tetragonal (P42/nmc) Hf0.5Zr0.5O2 with Gd on 6.25% of the cation sites, Ce on 3.12% of the cation sites and compensating vacancies on 1.56% of the O sites, stress-free, one quasi-random Zr15Hf14Gd2CeO63 cell by r2SCAN+rVV10 -> mass per unit volume 8.181 g cm⁻³, effective polar optical phonon frequency 206 cm⁻¹
wurtzite AlN co-doped with Zn (8.33% of cation sites) and Ti (8.33% of cation sites), (0001) epitaxial film, -3% biaxial strain, alloy modeled by one Al40Zn4Ti4N48 SQS by r2SCAN+rVV10 -> mass per unit volume 3.738 g cm⁻³, effective polar phonon frequency for E ⊥ c 684 cm⁻¹, effective frequency of polar phonons polarized along c 611 cm⁻¹
Ta (Im-3m), C atoms randomly occupying interstitial sites, 3.0 for every 100 atomic sites of the perfect crystal by DFT (PBEsol) -> mass per unit volume 16.9 g cm⁻³, volume dilatation referred to a perfect lattice of as many sites (uncertain by no less than 0.5 percentage points) 1.4 %
P42/nmc tetragonal ZrO2 containing 25% tin on the metal sites, zero external stress, random alloy modelled by one Zr24Sn8O64 SQS by r2SCAN+rVV10 (remark: the tetragonal cell is distorted, and is tetragonal only on average) -> mass per unit volume 6.317 g cm⁻³, effective polar optical phonon frequency 207 cm⁻¹
6.25 cat.% Mo-doped tetragonal ZrO2 (P42/nmc) with compensating vacancies on 3.12% of cation sites, zero external stress, random alloy modelled by one Zr29Mo2O64 SQS by r2SCAN+rVV10 (remark: the tetragonal cell is distorted, and is tetragonal only on average) -> mass per unit volume 5.937 g cm⁻³, effective polar optical phonon frequency 234 cm⁻¹
cation-codoped polar orthorhombic Hf0.5Zr0.5O2 containing Y (12.5% of cation sites) and Nb (12.5% of cation sites), zero external stress, random alloy modelled by one Hf12Zr12Y4Nb4O64 SQS by r2SCAN+rVV10 -> mass per unit volume 7.642 g cm⁻³, effective polar optical phonon frequency 294 cm⁻¹
Al-doped m-HfO2 (P21/c), 6.25 cat% Al, with 1.56% compensating O vacancies, ε_xx = ε_yy = +3% referred to the polar phase's (111) plane, this phase's own lowest-energy orientation, one SQS realization, Hf30Al2O63 by r2SCAN+rVV10 -> mass per unit volume 9.997 g cm⁻³, effective polar optical phonon frequency 313 cm⁻¹
polar Pca2₁ ZrO2 containing Sr on 3.12% of cation sites together with compensating O-site vacancies on 1.56% of O sites, (001) epitaxial film, +2% biaxial strain, alloy modeled by one Zr31SrO63 SQS by r2SCAN+rVV10 -> mass per unit volume 5.797 g cm⁻³, effective polar optical phonon frequency 279 cm⁻¹
polar orthorhombic HfO2 (space group Pca2_1) with 6.25% of the cations replaced by Ta and 3.12% of the anions replaced by N, zero external stress, random alloy modelled by one Hf30Ta2O62N2 SQS by r2SCAN+rVV10 -> mass per unit volume 10.590 g cm⁻³, effective polar optical phonon frequency 312 cm⁻¹
TiC (Fm-3m), randomly distributed C vacancies, C-site fraction 6%, overall site fraction 2.9/100 by DFT (PBEsol) -> mass per unit volume 4.95 g cm⁻³, volume dilatation referred to a perfect lattice of as many sites (uncertain by no less than 0.5 percentage points) 0.2 %
PtSi (Pnma), O atoms randomly occupying interstitial sites, 12.0 for every 100 atomic sites of the perfect crystal by DFT (PBEsol) (remark: the perfect host distorts too; the lattice partly rebuilt itself on relaxing; a cell changed shape, which a film might not allow; not fully relaxed) -> mass per unit volume 11.4 g cm⁻³, volume dilatation referred to a perfect lattice of as many sites (uncertain by no less than 0.5 percentage points) 10.7 %
tetragonal (P42/nmc) ZrO2 with Er on 12.5% of the cation sites and compensating vacancies on 3.12% of the O sites, stress-free, one quasi-random Zr28Er4O62 cell by r2SCAN+rVV10 -> mass per unit volume 6.473 g cm⁻³, effective polar optical phonon frequency 244 cm⁻¹
P42/nmc tetragonal Hf0.5Zr0.5O2 containing 9.38% cerium on the metal sites, zero external stress, random alloy modelled by one Zr15Hf14Ce3O64 SQS by r2SCAN+rVV10 -> mass per unit volume 8.134 g cm⁻³, effective polar optical phonon frequency 190 cm⁻¹
wurtzite GaN with Sc on 16.7% of the cation sites, (0001) film at -1% biaxial strain, one quasi-random Ga40Sc8N48 cell by r2SCAN+rVV10 -> mass per unit volume 5.686 g cm⁻³, effective polar phonon frequency for E ⊥ c 559 cm⁻¹, effective frequency of polar phonons polarized along c 518 cm⁻¹
solid In(C6H13O)3(C7H10N2) (C6H13O has SMILES CCC(C)([O-])CC, C7H10N2 has SMILES CN(C)c1ccncc1), P21/c molecular crystal with 4 formula units in the primitive unit cell by rev-vdW-DF2 -> volumetric mass density 1.321 g cm⁻³, unit cell dimension along the unique axis 15.698 Å
tetragonal (P42/nmc) ZrO2 with Er on 6.25% of the cation sites and compensating vacancies on 1.56% of the O sites, clamped to the polar phase's (001) plane at +2% biaxial strain, in its own lowest orientation, one quasi-random Zr30Er2O63 cell by r2SCAN+rVV10 (remark: the tetragonal cell is distorted, and is tetragonal only on average) -> mass per unit volume 5.974 g cm⁻³, effective polar optical phonon frequency 224 cm⁻¹
wurtzite AlN co-doped with Be (16.7% of cation sites) and Ge (16.7% of cation sites), zero external stress, random alloy modelled by one Al32Be8Ge8N48 SQS by r2SCAN+rVV10 -> mass per unit volume 3.770 g cm⁻³, effective polar phonon frequency for E ⊥ c 633 cm⁻¹, effective frequency of polar phonons polarized along c 597 cm⁻¹
monoclinic (P21/c) HfO2 with Sn on 6.25% of the cation sites, stress-free, one quasi-random Hf30Sn2O64 cell by r2SCAN+rVV10 -> mass per unit volume 10.015 g cm⁻³, effective polar optical phonon frequency 345 cm⁻¹
wurtzite GaN with Sc on 4.17% of the cation sites, stress-free, one quasi-random Ga46Sc2N48 cell by r2SCAN+rVV10 -> mass per unit volume 6.011 g cm⁻³, effective polar phonon frequency for E ⊥ c 555 cm⁻¹, effective frequency of polar phonons polarized along c 528 cm⁻¹
W (Im-3m), O atoms randomly occupying interstitial sites, 12.0 for every 100 atomic sites of the perfect crystal by DFT (PBEsol) (remark: not fully relaxed) -> mass per unit volume 18.6 g cm⁻³, volume dilatation referred to a perfect lattice of as many sites (uncertain by no less than 0.5 percentage points) 6.6 %
Sc-doped m-HfO2 (P21/c), 6.25 cat% Sc, with 1.56% compensating O vacancies, ε_xx = ε_yy = +2% referred to the polar phase's (111) plane, this phase's own lowest-energy orientation, one SQS realization, Hf30Sc2O63 by r2SCAN+rVV10 -> mass per unit volume 10.096 g cm⁻³, effective polar optical phonon frequency 341 cm⁻¹
polar orthorhombic (Pca21) Hf0.5Zr0.5O2 with Yb on 18.8% of the cation sites and compensating vacancies on 4.69% of the O sites, stress-free, one quasi-random Hf13Zr13Yb6O61 cell by r2SCAN+rVV10 (remark: the polar phase is strongly distorted) -> mass per unit volume 8.393 g cm⁻³, effective polar optical phonon frequency 280 cm⁻¹
solid Ti(C13H21)Cl3 (C13H21 has SMILES CCCC[c-]1c(C)c(C)c(C)c1C), molecular solid, SG Pbca, 8 f.u./cell by rev-vdW-DF2 -> volumetric mass density 1.447 g cm⁻³, shortest cell axis length 13.062 Å, middle lattice constant 15.049 Å, length of the longest crystallographic axis 15.484 Å
Y-doped, O-deficient tetragonal ZrO2 (P42/nmc) with Y on 6.25% of cation sites and compensating vacancies on 1.56% of O sites, ε_xx = ε_yy = +2% referred to the polar phase's (111) plane, this phase's own lowest-energy orientation, one SQS realization, Zr30Y2O63 by r2SCAN+rVV10 (remark: the tetragonal cell is distorted, and is tetragonal only on average) -> mass per unit volume 5.901 g cm⁻³, effective polar optical phonon frequency 234 cm⁻¹